Calculated properties

## Mg₇Ge₉O₂₄ in P1
DFT-HSE06 results
computed least direct gap: 3.69 eV

## Lu₆Mg₃O₂N₂Se₆F₂ in P-1
DFT-HSE06 results
computed band gap: 3.3 eV